DFT results

Calculations on the (001) surface of TlFeBr3 (space group Pnma) (15.1 Å film) with DFT-LDA yield a N(E) within ~0.2 eV of EF of 1.389 states/eV per atom, an electron spin polarization in an energy window around EF of -100 % and a maximum local spin moment of 3.329 μ_B.

With optB88-vdW, we obtain for Mg6PtIn2 (space group P31m) a N(E) within ~0.4 eV of EF of 0.368 states/eV per atom.

Calculations on a Ta substitutional on Ti in gamma′-TiCo3 (1/8 substitution) with r2SCAN meta-GGA (remark: doubtful) yield a lattice parameter along the a axis of 3.592 Å, an average nearest-neighbor distance at the 12-coordinate dopant site of 2.564 Å and a volume change per atom of 0.294 %.

Calculations on a neutral Mo vacancy (site 4 of 4) in Mo4SSe6Te (space group Pm) (24-atom cell) with GFN1-xTB (tight binding) (remark: doubtful: it relaxed to a cell whose proportions differ from the given one's by over 8%) yield a computed gap between the highest occupied and lowest unoccupied levels of 0.000 eV.

Calculations on a 2D sheet of SnAu2F8 (space group P-1) (layer number N = 1) with DFT-LDA yield an ionization potential (IP) of 8.8 eV.

Calculations on neutral Mn on the At site in MnAt2 (space group C2/m) (supercell size: 36 atoms) with rVV10 yield a computed widest band gap in the vicinity of the Fermi level of 0.346 eV and a computed gap between the highest occupied and lowest unoccupied levels of 0.000 eV.

Calculations on a sheet of Sn3GeSSe7 (space group Cm) (2 layers) with rVV10 (remark: doubtful) yield a CBM depth below vacuum of 5.7 eV.

Calculations on Ga substituting for B in Ta2FeB2 (space group P4/mbm) (1 in 12) with SevenNet-l3i5 (machine-learned potential) (remark: doubtful: it relaxed to a cell whose proportions differ from the given one's by over 8%) yield a ΔE_sub of 2.9 eV.

With MACE-MPA-0 (machine-learned potential), we obtain for Ti2Au3 (space group P4/nmm) a volume of 17 Å³ per atom.

Experiment gives undoped MgGeP2 (sphalerite, F-43m) a band gap of 2.0 eV. With DFT-LDA, we obtain for a Hf substitutional on Mg in chalcopyrite MgGeP2 (1/8 substitution) (remark: doubtful) a computed widest band gap in the vicinity of the Fermi level of 0.969 eV.

Calculations on the (110) surface of CrIr5 (space group P4/mmm) (3.8 Å film) with GGA-PBEsol yield a surface energy per unit area of 3.4 J m-2.

Calculations on the (010) surface of Cd4HgSe2Te3 (space group R3m) (6.7 Å film) with HSE06 hybrid DFT yield a computed Eg^dir of 2.027 eV.

With r2SCAN meta-GGA, we obtain for the (11-20) surface of CoCuIn3 (space group P3m1) (4.4 Å film) (remark: doubtful) a N(E) within ~0.2 eV of EF of 0.712 states/eV per atom.

With r2SCAN meta-GGA, we obtain for Ti substituting for Hf in Hf2FeIr (space group Fm-3m) (1 in 16) (remark: doubtful) a lattice parameter along the a axis of 6.412 Å, an average nearest-neighbor distance at the 8-coordinate dopant site of 2.739 Å and a volume change per atom of -0.789 %.

Calculations on a W6Fe7(10-11) slab (space group R-3m) (t_film = 4.0 Å) with PBEsol+SOC yield a WF of 4.5 eV.

Calculations on a Co6GaAl5(010) slab (space group Cmmm) (t_film = 18.0 Å) with MACE-MPA-0 (machine-learned potential) yield a surface energy per unit area of 2.1 J m-2.

With r2SCAN meta-GGA, we obtain for a neutral Zr-on-Al antisite (14-fold site) in ZrFe4Al8 (space group C2/m) (26-atom cell) an average outward movement of the atoms coordinating the defect site of 0.034 Å and a largest displacement magnitude among host-lattice atoms of 0.169 Å.

Calculations on a FeCo4Al5(110) slab (space group P4/mmm) (t_film = 4.0 Å) with PBEsol+SOC yield a magnetic moment per atom of 0.4 μB per atom.

With HSE06 hybrid DFT, we obtain for a GeSiC(100) slab (space group I-4m2) (t_film = 8.3 Å) a computed electronic band gap of 0.0 eV.

With HSE06 hybrid DFT, we obtain for a Cu substitutional on Cd (site 4 of 5) in Cd5ZnSTe5 (space group P3m1) (1/15 substitution) (remark: doubtful) a total spin magnetic moment of the cell of 0.000 μ_B and a maximum local spin moment of 0.000 μ_B.

Calculations on neutral P on the Ga site (next to 2 P and 2 Sb) in ordered GaP0.625Sb0.375 (space group R3) (32-atom supercell, referenced to the pure elements) with HSE06 hybrid DFT (remark: doubtful: it includes the strain energy of another functional's geometry) yield an energy of formation of 1.9 eV.

Calculations on a neutral Sc vacancy (4-fold site) in Sc5Se4 (space group I4/m) (supercell size: 27 atoms) with HISS yield a N(E) within ~0.4 eV of EF of 0.628 states/eV per atom.

With MS-B86bl, we obtain for Ba substituting for K in KYRuH6 (space group F-43m) (1 in 8) (remark: doubtful: it includes the strain energy of another functional's geometry) a ΔE_sub of -0.2 eV.

Calculations on a Fe2Pd7(001) slab (space group Fmmm) (t_film = 11.6 Å) with r2SCAN meta-GGA yield a magnetic moment per atom of 1.0 μB per atom.